| Crystal | Space group | System | Method | Remark | Result |
|---|---|---|---|---|---|
| trigonal Ba3Bi2 | P-3m1 | at 600 K | r2SCAN+rVV10 | - | upper cut-off frequency enclosing 50% of the integrated spectral thermal conductivity κ(ω) for 100 nm grains 29 cm^-1; upper cut-off frequency enclosing 90% of the integrated spectral thermal conductivity κ(ω) for 100 nm grains 67 cm^-1 |
| monoclinic SnTaNbO6 | Cm | hole carriers | HSE06 + spin-orbit coupling | - | S at carrier concentration 1e+18 cm⁻³ and T = 300 K 684 μV K⁻¹; S at carrier concentration 1e+19 cm⁻³ and T = 300 K 485 μV K⁻¹; S at carrier concentration 1e+20 cm⁻³ and T = 300 K 289 μV K⁻¹; S at carrier concentration 1e+21 cm⁻³ and T = 300 K 106 μV K⁻¹ |
| Ba2Ge5Si3O18 | P-6 | - | DFT-r2SCAN | has imaginary modes | minimum phonon frequency (negative if imaginary) -28 cm^-1; highest lattice vibrational frequency 1133 cm^-1; highest zone-centre LO frequency 1133 cm^-1 |
| monoclinic BiO2 | C2/c | - | DFT-r2SCAN | - | Fröhlich coupling constant αh 3.4; Fröhlich coupling constant αe 1.8 |
| hexagonal ZrPtGa | P-62c | - | DFT-r2SCAN | - | unscreened plasma frequency 1.9 eV; root mean square electron velocity on the Fermi surface 0.25 ×10⁶ m/s; ω_log 12 meV; α²F(ω)/ω-weighted RMS phonon energy 15 meV; λ⟨(ħω)²⟩ 110 meV²; energy below which phonons contribute 50% of the EPC constant λ 12 meV |
| Ru2SbAs3 | Pm | - | DFT-r2SCAN | signs depend on the cell's orientation | ionic contribution to the Pockels coefficient r11 -0.32 pm/V; ionic contribution to the Pockels coefficient r23 -0.26 pm/V; ionic contribution to the Pockels coefficient r13 -0.22 pm/V; ionic contribution to the Pockels coefficient r53 0.13 pm/V; ionic contribution to the Pockels coefficient r33 -0.20 pm/V; ionic contribution to the Pockels coefficient r51 -0.08 pm/V |
| Zn2Pt3O8 | C2/m | holes | r2SCAN + spin-orbit coupling | - | S at carrier concentration 1e+18 cm⁻³ and T = 300 K 606 μV K⁻¹; S at carrier concentration 1e+19 cm⁻³ and T = 300 K 409 μV K⁻¹; S at carrier concentration 1e+20 cm⁻³ and T = 300 K 225 μV K⁻¹; S at carrier concentration 1e+21 cm⁻³ and T = 300 K 93 μV K⁻¹ |
| rhombohedral MgMnIn4Se8 | R3m | - | r2SCAN+rVV10 | - | Mg c-axis RMS displacement at 298 K 0.119 angstrom; rms displacement of Mg perpendicular to c at 298 K 0.123 angstrom; Mn c-axis RMS displacement at 298 K 0.111 angstrom; rms displacement of Mn perpendicular to c at 298 K 0.147 angstrom; In c-axis RMS displacement at 298 K 0.129 angstrom; rms displacement of In perpendicular to c at 298 K 0.124 angstrom |